DFT results

NiMnO3 (space group R3c), transition: Curie / r2SCAN+U fit to orders, Monte Carlo / Curie temperature from energy mapping: 187 K [experimental value: NiMnO3 (ilmenite, R-3): Curie temperature = 164 °C]